Calculated properties

Compound, System, Functional, Remark, Result
"thermal ALD of Ti5Si3 on Si/Ti-terminated Ti5Si3(0001) from TiCl4, then Si3H8", "doses: 10 Pa for 2 s then 100 Pa for 10 s, with 5 s purges", a mean-field microkinetic model on RPBE//rev-vdW-DF2 (worse than guessing on published processes), "this model missed its lab check; some by-products' volatility is assumed; no growth of Ti5Si3; that may be false, as this functional puts deposition too far uphill", net Si GPC at 100 °C 0.071 atoms/nm²; net Ti GPC at 100 °C 0.035 atoms/nm²; net Si GPC at 300 °C 0.14 atoms/nm²; net Ti GPC at 300 °C 0.072 atoms/nm²
"thermal ALD of ZrSi₂ onto the Si-terminated ZrSi₂(021) substrate (c < a < b axis convention) from Zr(N(CH₃)₂)4, then Si₃H₈", "doses: 10 Pa for 2 s then 100 Pa for 10 s, with 5 s purges", a mean-field microkinetic model on RPBE//rev-vdW-DF2 (worse than guessing on published processes), "this model missed its lab check; growth from the precursor alone may be false; the model has no sink for the precursor's carbon, so any that stays limits growth; no growth of ZrSi2; that may be false, as this functional puts deposition too far uphill", net Si GPC at 400 °C 0.00 atoms/nm²; net Zr GPC at 400 °C 0.00 atoms/nm²
"thermal ALD of TiSi2 on Si/Ti-terminated C54-TiSi2(131) (axes a < b < c) from TiF4, then SiH3N(CH3)2", "doses: 10 Pa for 2 s then 100 Pa for 10 s, with 5 s purges", a mean-field microkinetic model on RPBE//rev-vdW-DF2 (worse than guessing on published processes), "this model missed its lab check; some by-products' volatility is assumed; saturation is unsure, as dense layers rebuild the surface; self-limited growth, with solid C favoured", net Si GPC at 400 °C 1.6 atoms/nm²; net Ti GPC at 400 °C 0.80 atoms/nm²
Ti(N(CH₃)₂)4-then-SiH₂I₂ thermal ALD process for TiSi on Si-terminated TiSi(210) (axes b < c < a), "doses: 10 Pa for 2 s then 100 Pa for 10 s, with 5 s purges", a mean-field microkinetic model on RPBE//rev-vdW-DF2 (worse than guessing on published processes), "this model missed its lab check; growth from the precursor alone may be false; the model has no sink for the precursor's carbon, so any that stays limits growth; some by-products' volatility is assumed; saturation is unsure, as dense layers rebuild the surface; no growth of TiSi; that may be false, as this functional puts deposition too far uphill", net Si GPC at 400 °C 0.00 atoms/nm²; net Ti GPC at 400 °C 0.00 atoms/nm²